DFT results

r²SCAN predicts that MnNbO₃ (R-3c, #167) has a volume of 11.6 Å³/atom.
LDA gives ordered Bi₂Te₁.₅S₁.₅ (Cm, #8) a hole mass (harmonic mean over directions) of 0.217 m_e.
GGA-PBEsol gives Al₅Ir₂Nb (I4/mmm, #139) a lowest optical phonon at the zone centre (negative if imaginary) of 109.7 cm⁻¹.
PET-MAD-S 1.6 (machine-learned potential) gives ordered Zr₀.₅Ti₀.₅Ir₃ (Fm-3m, #225) ([001] axis strained uniaxially by -0.8%) an energy relative to the unstrained cell of 0.967 meV/atom and a uniaxial stress, positive in tension of -2.490 GPa.
GGA-PBEsol predicts that AuRhS2 (P2/c) has a shear modulus (Hill average) of 36.54 GPa, a Young's modulus (Hill average) of 99.66 GPa, a Poisson's ratio (Hill average) of 0.364, a longitudinal speed of sound in a polycrystal of 4.507 km/s, a transverse speed of sound in a polycrystal of 2.086 km/s and an elastic Debye temperature of 267.0 K.
r²SCAN predicts that Al₄Co₂Cu (R-3m, #166) has a volume of 12.9 Å³/atom.
r²SCAN gives LiNbO₃ (C2/m, #12) a calculated smallest direct gap of 3.569 eV. Experimentally, LiNbO3 (R3c) has a smallest direct gap of 3.9 eV (single crystal, 298 K, direct transition).
PET-OMat-S+D3(BJ) (machine-learned potential) predicts that HfS₄Se₆Sn₄ (P3m1, #156) (remark: without LO-TO splitting) has a highest zone-center phonon of 325 cm-1.